Computed values

Calculations on AgRe deposited on HfO2 with r2SCAN (remark: a learned potential made the glass) yield a vacuum work function of the electrode cleaved from the insulator of 3.988 eV and a work of separation with slabs frozen at the interface geometry of 0.698 J m-2. With r2SCAN, we obtain for crystalline WZn deposited on Al2O3, with 2 O/nm² at the interface (remark: a learned potential made the glass) a vacuum work function of the electrode cleaved from the insulator of 5.067 eV and a work of separation with slabs frozen at the interface geometry of 2.188 J m-2.